DFT results

- hexagonal La2 Rh2 Te1 (space group P63/mmc, no. 194): DFT-r2SCAN D_calc 7.46 g/cm3, energy above the convex hull of competing phases 1 meV atom⁻¹, cohesive energy of the solid 5.37 eV per atom, DOS(EF) 0.17 per eV per atom
- trigonal C4 Mo2 Ta1 V1 (space group P-3m1, no. 164): DFT-r2SCAN D_calc 9.62 g/cm3, energy above the convex hull of competing phases 107 meV atom⁻¹, cohesive energy of the solid 7.09 eV per atom, DOS(EF) 0.42 per eV per atom
- monoclinic Ag1 Li7 Lu8 O16 (space group Cm, no. 8): DFT-HSE06 formation energy per atom -2.91 eV per atom
- Li3SbO4 (space group C2/c): DFT-r2SCAN total magnetic moment per atom 0.00 Bohr magnetons per atom
- monoclinic Co1 O6 Pb1 Te2 (space group P21/c, no. 14): r2SCAN+U average volume per atom 14.9 A^3/atom
- cubic Cs2 I4 Pb1 (space group Fd-3m, no. 227): DFT-PBE total magnetic moment per atom 0.00 Bohr magnetons per atom
- orthorhombic Cd1 Mg3 S4 (space group Pmn21, no. 31): DD-r2SCANH with spin-orbit coupling bandgap difference (lowest direct − fundamental, DD-r2SCANH) 0.00 eV
- monoclinic As1 Cs1 Mn2 Po1 (space group C2/m, no. 12): a test of r2SCAN+rVV10's magnetic order (no splitting calculated) mean AM spin splitting at the HSE06 level 0.000 eV
- trigonal C2 Os2 Y1 (space group P-3m1, no. 164): DFT-r2SCAN bulk modulus K 232 GPa
- monoclinic C1 N1 O1 S1 (space group C2/c, no. 15): r2SCAN+D4 D_calc 1.90 g/cm3, energy above the convex hull of competing phases 314 meV atom⁻¹
- hexagonal Au1 Si1 Sr1 (space group P-6m2, no. 187): DFT-PBE total magnetic moment per atom 0.00 Bohr magnetons per atom
- W3Ni3BP2 (space group P-6): DFT-r2SCAN average volume per atom 11.6 A^3/atom
- orthorhombic As2 Ba1 Cu1 Mn1 (space group Cccm, no. 66): DFT-r2SCAN calculated VBM–CBM gap 0.00 eV
- hexagonal As1 Au1 Na1 (space group P63/mmc, no. 194): DFT-r2SCAN formation energy per atom -0.35 eV per atom
- BaVMnH6 (space group Ima2): DFT-r2SCAN formation energy per atom -0.35 eV per atom
- KRh2S2 (space group I4/mmm): DFT-PBE average volume per atom 20.3 A^3/atom
- RuO(AsO4) (space group P4/n): DFT-r2SCAN formation energy per atom -1.09 eV per atom
- orthorhombic B2 Ho1 Ir2 (space group Fddd, no. 70): DFT-PBE D_calc 12.95 g/cm3, energy above the convex hull of competing phases -45 meV atom⁻¹, DOS(EF) 0.45 per eV per atom
- orthorhombic O6 Os1 Sc1 Sr2 (space group Cmc21, no. 36): DFT-r2SCAN D_calc 6.58 g/cm3, energy above the convex hull of competing phases 27 meV atom⁻¹, cohesive energy of the solid 6.04 eV per atom
- Co3Sc2F15 (space group Pmm2): r2SCAN+U calculated VBM–CBM gap 2.21 eV
- tetragonal Ag1 F6 Fe1 Li1 (space group P42nm, no. 102): r2SCANh largest atomic magnetic moment 4.04 Bohr magnetons, saturation magnetization 0.43 T, energy by which FM order is favored over the best competing order 7 meV per magnetic atom
- GdPt2Sn (space group P63/mmc): r2SCAN+rVV10 D_calc 13.68 g/cm3, energy above the convex hull of competing phases -21 meV atom⁻¹, cohesive energy of the solid 6.04 eV per atom, DOS(EF) 0.45 per eV per atom
- orthorhombic Ca2 Co2 Ga1 Ge5 (space group Ibam, no. 72), spin-restricted: DFT-r2SCAN formation energy per atom -0.32 eV per atom
- orthorhombic As1 Au1 Na1 Tl1 (space group Ama2, no. 40), spin-restricted: r2SCAN+rVV10 D_calc 8.65 g/cm3, cohesive energy of the solid 2.86 eV per atom, DOS(EF) 0.14 per eV per atom